Within rev-vdW-DF2, Ru(CH₂CHCHCH₂)(CO)₃(g) + 4 NH₃(g) → Ru(s) + 4 HCN(g) + 3 CO(g) + 7 H₂(g) (remark: this method missed its lab check, putting depositions too far uphill) is found to have a reaction energy without zero-point or thermal corrections of 10.84 eV, a reaction free energy at 200 °C with each gas at 1 bar of 3.31 eV, a reaction free energy at 300 °C with each gas at 1 bar of 2.10 eV and a reaction free energy at 400 °C with each gas at 1 bar of 0.88 eV.

Within rev-vdW-DF2, the reaction Mo((CH3)3CN)2Cl2(g) + 2/3 NH3(g) → Mo(s) + 2 CH3C(CH2)CH3(g) + H2(g) + 4/3 N2(g) + 2 HCl(g) (remark: this method missed its lab check, putting depositions too far uphill) is found to have a reaction energy without zero-point or thermal corrections of 3.50 eV, a reaction free energy at 200 °C with each gas at 1 bar of -0.33 eV, a reaction free energy at 300 °C with each gas at 1 bar of -1.00 eV and a reaction free energy at 400 °C with each gas at 1 bar of -1.67 eV.